Simulation summary

When manganese germanide (MnGe2) (space group I4/mcm) is calculated with DFT-PBE, the largest atomic moment is 1.75 μB, the magnetisation is 0.42 T, the size of the spin polarisation at Fermi level is 14 % and the lead of parallel spins over the best other order is 25 meV per magnetic atom.

When samarium lutetium oxide (SmLuO3) (space group Cmcm) is calculated with DFT-PBE, the volume is 13.8 Å³ per atom.